{"compound": "wurtzite GaN with La on 8.33% of the cation sites", "system": "stress-free, one quasi-random Ga44La4N48 cell, uniform polarization reversal through the layered hexagonal structure", "method": "DFT-LDA", "remark": "the same calculation in r2SCAN+rVV10 missed its lab check; real films switch at far lower fields", "intrinsic coercive field from the maximum slope of the switching path, forward [MV/cm]": 37.1, "intrinsic Ec from the steepest slope of the path (backward) [MV/cm]": 36.9}
{"compound": "wurtzite-type AlN with gallium substituted on 83.3% of the cation sites", "system": "no applied stress, one quasirandom Ga₄₀Al₈N₄₈ supercell, single-domain homogeneous reversal by way of the h-BN-type structure", "method": "DFT (r2SCAN)", "remark": "the same calculation in r2SCAN+rVV10 missed its lab check; real films switch at far lower fields", "intrinsic coercive field from the maximum slope of the switching path, forward [MV/cm]": 41.8, "intrinsic Ec from the steepest slope of the path (backward) [MV/cm]": 41.7}
{"compound": "polar orthorhombic (Pca21) ZrO₂ with Sc on 12.5% of the cation sites and F on 6.25% of the anion sites", "system": "zero stress, single Zr₂₈Sc₄O₆₀F₄ SQS, homogeneous polarization switching via the tetragonal phase", "method": "DFT (PBEsol)", "remark": "the same calculation in r2SCAN+rVV10 missed its lab check; real films switch at far lower fields", "intrinsic coercive field from the maximum slope of the switching path, forward [MV/cm]": 13.3, "intrinsic Ec from the steepest slope of the path (backward) [MV/cm]": 11.8}
{"compound": "Pca2₁ Hf₀.₅Zr₀.₅O₂ with In on 12.5% and Ta on 12.5% of the cation sites", "system": "stress-free, one Hf₁₂Zr₁₂In₄Ta₄O₆₄ SQS, homogeneous ferroelectric reversal, oxygen shifting across the cation planes via the Pbcm phase", "method": "DFT-LDA", "remark": "the same calculation in r2SCAN+rVV10 missed its lab check; real films switch at far lower fields", "intrinsic coercive field from the maximum slope of the switching path, forward [MV/cm]": 17.7, "intrinsic Ec from the steepest slope of the path (backward) [MV/cm]": 15.9}
{"compound": "Mg and Si co-doped wurtzite GaN (25% and 25% of cation sites, respectively)", "system": "no applied stress, one quasirandom Ga₂₄Mg₁₂Si₁₂N₄₈ supercell, single-domain homogeneous reversal by way of the h-BN-type structure", "method": "DFT (r2SCAN)", "remark": "the same calculation in r2SCAN+rVV10 missed its lab check; real films switch at far lower fields", "intrinsic coercive field from the maximum slope of the switching path, forward [MV/cm]": 42.5, "intrinsic Ec from the steepest slope of the path (backward) [MV/cm]": 43.9}
{"compound": "HfO₂ in the polar orthorhombic Pca2_1 structure with Gd replacing 6.25% and Ti replacing 3.12% of the cations, charge-balanced by vacancies on 1.56% of the O sites", "system": "stress-free, one Hf₂₉Gd₂TiO₆₃ SQS, homogeneous ferroelectric reversal, oxygen shifting across the cation planes via the Pbcm phase", "method": "DFT (PBEsol)", "remark": "the same calculation in r2SCAN+rVV10 missed its lab check; real films switch at far lower fields", "intrinsic coercive field from the maximum slope of the switching path, forward [MV/cm]": 17.1, "intrinsic Ec from the steepest slope of the path (backward) [MV/cm]": 19.4}
{"compound": "Pca2₁ HfO₂ with Al on 12.5% and Nb on 12.5% of the cation sites", "system": "stress-free, one Hf₂₄Al₄Nb₄O₆₄ SQS, homogeneous ferroelectric reversal, oxygen shifting across the cation planes via the Pbcm phase", "method": "DFT-LDA", "remark": "the same calculation in r2SCAN+rVV10 missed its lab check; real films switch at far lower fields", "intrinsic coercive field from the maximum slope of the switching path, forward [MV/cm]": 15.1, "intrinsic Ec from the steepest slope of the path (backward) [MV/cm]": 14.4}
{"compound": "polar orthorhombic (Pca21) ZrO2 with Al on 3.12% of the cation sites, Sc on 3.12% of the cation sites and compensating vacancies on 1.56% of the O sites", "system": "stress-free, one quasi-random Zr30AlScO63 cell, uniform polarization reversal with the polar and spacer layers swapping roles", "method": "r2SCAN+rVV10", "remark": "this method missed its lab check; real films switch at far lower fields", "intrinsic coercive field from the maximum slope of the switching path, forward [MV/cm]": 6.9, "intrinsic Ec from the steepest slope of the path (backward) [MV/cm]": 5.3}
{"compound": "ferroelectric orthorhombic phase of HfO₂ with 6.25% Ce on cation sites, the dopants filling neighbouring cation layers perpendicular to [010] one after another", "system": "zero stress, Hf₃₀Ce₂O₆₄ supercell, homogeneous switching via Pbcm with O atoms crossing the cation planes", "method": "DFT (PBEsol)", "remark": "the same calculation in r2SCAN+rVV10 missed its lab check; real films switch at far lower fields", "intrinsic coercive field from the maximum slope of the switching path, forward [MV/cm]": 17.2, "intrinsic Ec from the steepest slope of the path (backward) [MV/cm]": 17.2}
{"compound": "Zn,O-codoped wurtzite Al₀.₇₅Sc₀.₂₅N with 2.08% of the cation sites occupied by Zn and 2.08% of the anion sites by O", "system": "no applied stress, one quasirandom Al₃₅Sc₁₂ZnN₄₇O supercell, single-domain homogeneous reversal by way of the h-BN-type structure", "method": "r2SCAN+rVV10", "remark": "this method missed its lab check; real films switch at far lower fields", "intrinsic coercive field from the maximum slope of the switching path, forward [MV/cm]": 17.8, "intrinsic Ec from the steepest slope of the path (backward) [MV/cm]": 17.2}
{"compound": "O-deficient orthorhombic Pca2_1 Hf₀.₅Zr₀.₅O₂ with uncompensated vacancies on 3.12% of the O sites", "system": "stress-free, one SQS (Hf₁₆Zr₁₆O₆₂), homogeneous switching, polar layers become spacers and spacers become polar", "method": "r2SCAN+rVV10", "remark": "this method missed its lab check; real films switch at far lower fields", "intrinsic coercive field from the maximum slope of the switching path, forward [MV/cm]": 15.1, "intrinsic Ec from the steepest slope of the path (backward) [MV/cm]": 11.3}
{"compound": "wurtzite-type Al₀.₈₃Sc₀.₁₇N with indium substituted on 16.7% of the cation sites", "system": "no applied stress, one quasirandom Al₃₂Sc₈In₈N₄₈ supercell, single-domain homogeneous reversal by way of the h-BN-type structure", "method": "DFT (r2SCAN)", "remark": "the same calculation in r2SCAN+rVV10 missed its lab check; real films switch at far lower fields", "intrinsic coercive field from the maximum slope of the switching path, forward [MV/cm]": 27.0, "intrinsic Ec from the steepest slope of the path (backward) [MV/cm]": 27.7}
{"compound": "Hf₀.₅Zr₀.₅O₂ (Pca2₁) doped with Ge at 6.25% of the cation sublattice", "system": "Hf₁₅Zr₁₅Ge₂O₆₄ SQS (one configuration), (111) film strained biaxially by +1%, collective polarization reversal with role reversal of polar and spacer layers", "method": "r2SCAN+rVV10", "remark": "this method missed its lab check; another path to the same state is lower; real films switch at far lower fields", "intrinsic coercive field from the maximum slope of the switching path, forward [MV/cm]": 9.4, "intrinsic Ec from the steepest slope of the path (backward) [MV/cm]": 9.8}
{"compound": "polar Pca2₁ ZrO₂ containing Pb on 9.38% of cation sites together with compensating O-site vacancies on 4.69% of O sites", "system": "stress-free, one SQS (Zr₂₉Pb₃O₆₁), homogeneous switching, polar layers become spacers and spacers become polar", "method": "DFT (r2SCAN)", "remark": "the same calculation in r2SCAN+rVV10 missed its lab check; real films switch at far lower fields", "intrinsic coercive field from the maximum slope of the switching path, forward [MV/cm]": 5.3, "intrinsic Ec from the steepest slope of the path (backward) [MV/cm]": 0.8}
{"compound": "polar orthorhombic (Pca21) HfO2 with Gd on 3.12% of the cation sites and Nb on 3.12% of the cation sites", "system": "stress-free, one quasi-random Hf30GdNbO64 cell, uniform polarization reversal with the polar and spacer layers swapping roles", "method": "DFT (r2SCAN)", "remark": "the same calculation in r2SCAN+rVV10 missed its lab check; another path to the same state is lower; real films switch at far lower fields", "intrinsic coercive field from the maximum slope of the switching path, forward [MV/cm]": 16.4, "intrinsic Ec from the steepest slope of the path (backward) [MV/cm]": 14.8}
{"compound": "ZrO₂ in the polar orthorhombic Pca2_1 phase", "system": "-3% biaxially strained (001) film, homogeneous polarization reversal by polar/spacer layer interchange", "method": "r2SCAN+rVV10", "remark": "this method missed its lab check; real films switch at far lower fields", "intrinsic coercive field from the maximum slope of the switching path, forward [MV/cm]": 12.6, "intrinsic Ec from the steepest slope of the path (backward) [MV/cm]": 12.7}